DFT results

Q: What does r2SCAN+rVV10 give for orthorhombic Cl₃O₂Re (No. 58)?
A: The Vzz(Re) is -12.0 ×10²¹ V/m², the EFG asymmetry (Re) is 0.70, the absolute value of the nuclear quadrupole coupling constant of rhenium is 564 MHz, the highest zero-field quadrupole resonance frequency of the Re nuclei is 157 MHz, the Vzz(O) is 6.08 ×10²¹ V/m² and the EFG asymmetry (O) is 0.03.

Task: estimate the r2SCAN+rVV10 result for orthorhombic FrKSb₃ (No. 69).
Answer: Vzz(Fr) 14.0 ×10²¹ V/m², EFG asymmetry (Fr) 0.52, Vzz(K) -0.47 ×10²¹ V/m², EFG asymmetry (K) 0.93, absolute value of the nuclear quadrupole coupling constant of potassium 0.686 MHz and highest zero-field quadrupole resonance frequency of the K nuclei 0.390 MHz